Simulation summary

With r²SCAN-D4/SMD//B3LYP-D4, we obtain for the aqueous cleavage of the Si-O bond of SiF3-OSn(OH)3 (a cluster model of a silicate of Sn) by F⁻ (3 further explicit waters, etchant at 1 mol/L, associative path) (remark: this method missed its lab check; the change with temperature is unreliable; the metal has fewer neighbors than in many solids, so may react far more easily than its film; the metal may hold too few waters; forms with a further bridge, which can be much lower, were left out) a log10(k_Eyring/s⁻¹) per bond at 80 °C with 1 mol/L etchant of 8.1.